First-principles data

At the PET-OMat-S (machine-learned potential) level, Ni1 P2 Y1 in No. 119 (remark: without LO-TO splitting) shows a highest zone-center phonon frequency of 375 cm⁻¹.
At the DFT (PBEsol) level, B2 Fe2 In1 in No. 65 (on the lattice of Fe2AlB2) shows a lowest optical phonon at the zone centre (negative if imaginary) of 149.1 cm⁻¹.
At the DFT (PBEsol) level, B1 Li2 N2 Rb1 in No. 139 shows an elastic constant C13 of 29.16 GPa, an elastic constant C33 of 107.5 GPa, an elastic constant C44 of 25.78 GPa, a Poisson's ratio (Hill average) of 0.273, a longitudinal speed of sound in a polycrystal of 5.587 km/s and a transverse speed of sound in a polycrystal of 3.120 km/s.
At the HSE06+D3(BJ) level, Hf1 S1 Se1 in No. 156 shows a theoretical smallest direct gap of 1.860 eV.
According to HSE06 hybrid DFT, Au2 Tl1 Y1 in No. 225 has a bulk modulus of 84 GPa.
At the r2SCAN meta-GGA level, Ba2MgSeO6 in Fm-3m shows a theoretical smallest direct gap of 1.524 eV.
According to HSE06 hybrid DFT, F6 Hf1 Mn1 in No. 225 has a largest spin moment on one atom of 4.491 μB.
According to r2SCAN meta-GGA, Zn4SnSiO8 in I-4 has a lowest optical phonon at the zone centre (negative if imaginary) of 81.27 cm⁻¹, a mean electronic relative permittivity of 3.606, a long-wavelength refractive index (mean over directions) of 1.899 and a birefringence (extraordinary less ordinary index) of -0.002.